Computed values

* β-Si3N4(0001) with surface densities of 6.0 nm⁻² for NH2 and 6.0 nm⁻² for NH, band of the N-H stretch of weakly hydrogen-bonded NH bonded to two Si (one mode per cell) at the reacting site before the step N-H* + SiMe2(NMe2)2 → N-SiMe(NMe2)2* + CH4, lateral cell size 1.5 nm²: r²SCAN+rVV10 (remark: such values missed their lab check in r2SCAN+rVV10; rough for a hydrogen-bonded group) Morse-estimated fundamental ν01 3222 1/cm
* OH-terminated α-cristobalite SiO2(101) with 4.9 single Si-OH groups per nm², band of the O-H stretch of weakly hydrogen-bonded OH bonded to Hf and Si (one mode per cell) at the reacting site after the step Hf-O-H* + HfCl4 → Hf-O-HfCl3* + HCl (earlier: HfCl4 binds at O-H and loses Cl as HCl, then H2O replaces the grafted group's Cl with OH, releasing HCl (three times)), lateral cell size 1.6 nm²: r²SCAN+rVV10 (remark: such values missed their lab check in r2SCAN+rVV10; the product may have lower forms; rough for a hydrogen-bonded group) Morse-estimated fundamental ν01 3339 1/cm
* AlN(10-10), with one NH2 on each top Al and one H on each top N, band of the symmetric N-H stretch of weakly hydrogen-bonded NH2 bonded to Al and Hf (one mode per cell) at the reacting site after the step N-H* + Hf(NEtMe)4 → N-Hf(NEtMe)3* + HNEtMe, 0.9 nm² cell: r²SCAN+rVV10 (remark: noisy force constants; the product may have lower forms; rough for a hydrogen-bonded group) Morse-estimated fundamental ν01 3194 1/cm